Simulation summary

According to r2SCAN meta-GGA, tetragonal SrSnO3 (under biaxial strain of -3% in the (001) plane) has an electron effective mass m* of 0.32 m_0.
According to vdW-DF2, CSe2 (Pa-3, #205) (at p = 3 GPa) (remark: doubtful) has an electron effective mass m* of 1.58 m_0.
At the DFT (PBEsol) level, PbCdSe2 (P3m1, #156) shows an electron effective mass m* of 0.21 m_0.
According to SG4, Rb2CaSn2Se4 (C2/m) has an electron effective mass m* of 0.31 m_0.
At the mBEEF level, KAlS2 (C2, #5) shows an electron effective mass m* of 0.42 m_0.
According to rev-vdW-DF2, T-phase BiFeO3 (uniaxial strain ε = +3% along [100]) has an electron effective mass m* of 1.85 m_0.
According to DFT (PBEsol), cubic CsPbCl3 (Pm-3m, #221) (under biaxial strain of -3% in the (001) plane) has an electron effective mass m* of 0.23 m_0.
According to r2SCAN meta-GGA, ordered Mg0.4Zn0.6S0.4Te0.6 (R3m, #160) has an electron effective mass m* of 0.23 m_0.
According to r2SCAN meta-GGA, BaGa2PbO6 (R-3, #148) has an electron effective mass m* of 0.40 m_0.
At the r2SCAN meta-GGA level, double perovskite LiLa2NbO6 shows an electron effective mass m* of 2.13 m_0.
At the r2SCAN meta-GGA level, Hf2CN4 (P-3m1, #164) (under biaxial strain of +1% in the (0001) plane) shows an electron effective mass m* of 0.90 m_0.
At the HSE06 hybrid DFT level, Sn3Si3N8 (C2) (+1.5% uniaxial strain along [001]) shows an electron effective mass m* of 0.28 m_0.
At the HSE06+D3(BJ) level, C2H5N3O3 (Cc) (at 4 GPa) (remark: doubtful) shows an electron effective mass m* of 2.11 m_0.
According to r2SCAN meta-GGA, KGaS2 (C2, #5) has an electron effective mass m* of 0.37 m_0.
At the DFT (PBEsol) level, CdZn5S6 (R3, #146) shows an electron effective mass m* of 0.16 m_0.
According to r2SCAN meta-GGA, Sr2CaGa2P4 (P1, #1) (uniaxial strain ε = +1% along [100]) has an electron effective mass m* of 0.43 m_0.
At the r2SCAN+D3(BJ) level, CH4N2S (Pmc21) shows an electron effective mass m* of 2.14 m_0.
According to HSE12s, AgAlS2 (Pna21, #33) (uniaxial [001] strain of +3%, laterally clamped) has an electron effective mass m* of 0.24 m_0.
According to TASK, Al3Ga3S6TeSe2 (Cm) (+2% biaxial strain in the (001) plane) has an electron effective mass m* of 0.46 m_0.
At the r2SCAN meta-GGA level, CaCu2Se2 (P-3m1, #164) shows an electron effective mass m* of 0.15 m_0.
According to rev-vdW-DF2, Sr3Bi2Se6 (R-3m, #166) (uniaxial [1-100] strain of +2.4%, laterally clamped) has an electron effective mass m* of 0.23 m_0.
According to DFT (PBEsol), ZnO (R3m) (-3% biaxial strain in the (10-10) plane, other dimensions held) has an electron effective mass m* of 0.14 m_0. As measured, unstrained ZnO (hexagonal (C6v), P63mc) has an electron mass of 0.28 m_e (single crystal).
At the DFT (PBEsol) level, ordered ScIn0.5Ga0.5O3 (R3, #146) (uniaxial [11-20] strain of +1.5%, laterally clamped) shows an electron effective mass m* of 0.42 m_0.
At the r2SCAN meta-GGA level, In4BP5 (I-4m2, #119) (remark: doubtful) shows an electron effective mass m* of 0.16 m_0.